First-principles data

[DFT-HSE06] Ti3NbRu4 (space group Pmmm): mean density of states in a window of roughly ±0.2 eV centred on EF = 0.243 states/eV per atom
[MACE-MPA-0 (machine-learned potential)] HfZrAg (space group No. 129): G_VRH = 31.24 GPa, modulus of elasticity (Hill average) = 85.05 GPa, c11 = 153.0 GPa, c12 = 81.56 GPa, c13 = 100.5 GPa, c33 = 97.32 GPa